First-principles data

## gas-phase abstraction Ru(dmbd)(CO)3 + F → Ru(CH3C(CH2)C(CH2)CH2)(CO)3 + HF, dmbd: 2,3-dimethylbutadiene
ωB97X-D3(BJ) results
distance between the C and H atoms of the reacting bond in the first reactant: 1.10 angstrom
C-H Mayer BO (reacting bond, reactant 1): 0.96
Hirshfeld atomic charge on ruthenium in reactant 1: 0.29 e
Hirshfeld charge of the reaction-site C atom in the first reactant: -0.11 e

## HfO₂ (polar orthorhombic Pca2₁) doped with Sr on 6.25% of the cation sublattice and charge-balanced by vacancies on 3.12% of O sites, film orientation (001), biaxial strain +2%, one Hf₃₀Sr₂O₆₂ SQS, switching path: uniform, via Pbcm, oxygen through the cation planes
PBEsol results
remark: not checked against measurements
polarization reversal barrier: 146.1 meV per formula unit
reaction energy of polarization switching, E_final − E_initial, without dopant rearrangement: 0.0 meV per formula unit
half of the polarisation reversal 2P_s along the c-axis: 66.1 μC/cm2

## opening of the adsorbed cyclo[CCCHCHCH] ring into CHCHCHCC* on Al-terminated Ni₂Al₃(101̄1)
harmonic transition-state theory on optB88-vdW//rev-vdW-DF2 results
remark: the same calculation in rev-vdW-DF2 missed its lab check on barriers
log10 of the forward rate constant in s⁻¹ at 200 °C: -7.1
log10 of the forward rate constant in s⁻¹ at 300 °C: -3.5
log10 of the forward rate constant in s⁻¹ at 400 °C: -1.0
log10 of the reverse rate constant in s⁻¹ at 300 °C: 0.7

## α-cristobalite SiO2(101) with 4.9 single silanols per nm², Sb atom (in HIOSb; bonded to O and I, and to O of the surface) of the adsorbed product of the step O-SbI2* + H2O → O-SbI(OH)* + HI (earlier: SbI3 binds at O-H and loses I as HI), coverage 0.61 per nm²
r²SCAN ΔSCF on r²SCAN+rVV10 geometries results
remark: not checked against measurements; the product may have lower forms
initial-state component of the Sb 3d5/2 binding energy shift with respect to Sb coordinated by 3 I atoms in gaseous SbI₃: 0.19 eV

## (111)-oriented aluminum with 3.6 × 10¹⁴ bromine atoms/cm² added to its bare surface, recoil ejection of AlBr from the surface, COM kick to AlBr along the outward normal, 6 Al-Al bonds to slab, group's Al at depth 2.35 Å from topmost atom, A_cell = 0.83 nm², T = 0 K
RPBE on r²SCAN geometries results
remark: the same calculation in r2SCAN missed its lab check on differences between elements' cohesive energies
frozen-geometry removal energy E_rem of neutral AlBr: 1.83 eV

## the reaction HCOOH* → COOH* + H* on Ir(211) precovered with 12.8 F per nm², 1.09 nm² cell
rev-vdW-DF2 results
remark: this method missed its lab check on clean surfaces' barriers; the layer rearranges into a higher form than its reference, and a lower one may exist; any barrier to entering the layer is left out
apparent activation energy relative to the gas-phase reactant: 0.24 eV

## bare (111)-oriented palladium surface, surface Pd atom (bonded to 9 Pd, and to O of the adsorbate; 0.1 Å above the adsorbate-free surface's top heavy atom) beside intact adsorbed MoO2Cl2, 0.95 nm⁻² coverage
RPBE ΔSCF on r²SCAN+rVV10 geometries results
remark: its lab check passed, but had no case like this; at best metastable, as a reacted form is lower
Pd 3d5/2 BE (vs. E_F, one-point calibration to experiment): 334.99 eV
Pd 3d5/2 CLS relative to the substrate component: -0.10 eV

## reaction MoO2(acac)2* → MoO(acac)2* + O* on Mo(110) precovered with 9.1 CO per nm², 1.75 nm² cell, acac: acetylacetonate
harmonic transition-state theory on optB88-vdW//rev-vdW-DF2 results
remark: the same calculation in rev-vdW-DF2 missed its lab check on clean surfaces' barriers; the barrier may be too high, as the path starts above the reactants' lowest state; may be too fast, as any rise to the separated fragments isn't counted
log10 of the forward rate constant in s⁻¹ at 200 °C: 5.2
log10 of the forward rate constant in s⁻¹ at 300 °C: 6.4
log10 of the forward rate constant in s⁻¹ at 400 °C: 7.2
log10 of the reactive sticking coefficient at 300 °C, neglecting site blocking by the layer: 0.0

## gaseous MoCl(NCMe)⁻, quintet, rearranged, anion of: (acetonitrile)chloromolybdenum
r²SCAN-D4//ωB97X-D3(BJ) results
remark: the singlet is spin-contaminated, so the true gap may differ much
electronic energy difference (singlet minus quintet): 0.69 eV

## [Ti(C₇H₄O₃)(OH)₄]²⁻(aq), octahedral, singlet, ligand bound by 1 carboxyl O and 1 phenolic O; ligand, in any protonation state: salicylate
ωB97M-V/SMD//B3LYP-D4 with no outer waters results
intrinsic atomic orbital (IAO) charge of the Ti atom: 1.47 e
intrinsic atomic orbital charge on the salicylate ligand: -1.34 e
mean IAO charge of the hydroxo ligands: -0.53 e
highest IAO charge on any H atom: 0.382 e

## cubic indium oxide, defect pair of an In-site vacancy and Hf on the In site (V_In–Hf_In), lowest formation energy configuration for each q
DD-r²SCAN results
remark: not checked against measurements
Ω_rel for q = -2 with E_F at the valence-band maximum: 5.0 Å3
relaxation volume in charge state -2 with the Fermi level at the conduction band minimum: -6.4 Å3
lowest (most negative or least positive) strain derivative of the formation energy among defect orientations, (001) biaxial tension, charge state -2, Fermi level at the valence band maximum: -77 meV/%
largest (most positive) strain derivative of the formation energy among defect orientations, (001) biaxial tension, charge state -2, Fermi level at the valence band maximum: -45 meV/%
minimum ∂E_form/∂ε over orientations, uniaxial tension along [110] with lateral relaxation, charge state -2, Fermi level at E_v: -51 meV/%
max ∂E_form/∂ε for [110] uniaxial stress, tension positive, maximum taken over orientations, charge state q = -2, ε_F = VBM: 15 meV/%

## the reaction CCCHC(CF2)O* → CCCHC(CF)O* + F* on Al/Cu-terminated θ-CuAl2(101)
harmonic transition-state theory on optB88-vdW//rev-vdW-DF2 results
remark: the same calculation in rev-vdW-DF2 missed its lab check on barriers
log10 of the forward rate constant in s⁻¹ at 200 °C: 7.8
log10 of the forward rate constant in s⁻¹ at 300 °C: 8.6
log10 of the forward rate constant in s⁻¹ at 400 °C: 9.1
log10 of the reverse rate constant in s⁻¹ at 300 °C, per site at unit coverages: -6.5

## Sc on Hf's site near the interface of monoclinic HfO2(001) on amorphous SiO2, 1.1 Å into the monoclinic HfO2 from interface 2, at a site bonded to 7 O
TASK results
remark: one site in one model; a metastable level in HSE06; involves a charge at which the stack's own anions bond to each other; the same calculation in HSE06 missed its lab check
(+1/0) charge transition level above the VBM of monoclinic HfO₂: 0.23 eV

## 2H-aluminum nitride, defect pair of a N-site vacancy and Ga on the Al site (V_N–Ga_Al), charge +2, spin 1/2, about Cs symmetry, nucleus: N with 4 Al at 1.84 to 1.92 Å, 3.71 Å from the atom with the most spin, mean of 2 alike
HSE06 results
p-orbital spin population in the atom's PAW sphere: 0.019 electrons

## α-Al₂O₃ (0001) (hydroxylated, bridging OH: 15.3 nm⁻²), O atom (in a molecule with no bond to the surface; bonded to C; accepting 2 H bonds from O) of intact adsorbed EtCOOH, 0.73 nm⁻² coverage
PBEsol ΔSCF on r²SCAN+rVV10 geometries results
O 1s core ionization energy (relative to the vacuum level of the surface with no adsorbate, calibrated using one experimental peak): 536.61 eV
O 1s CLS relative to the substrate component: 2.27 eV

## germanium-I, defect pair of an O interstitial defect and a substitutional B dopant (Oᵢ–B_Ge), at the measured lattice, charge -1, C1 but nearly Cs symmetry, local vibrational mode: the 4th highest of 5, an asymmetric Ge-B-Ge stretch
r2SCAN results
¹¹B→¹⁰B isotope shift of the harmonic frequency for the defect's B atom: 21.9 cm^-1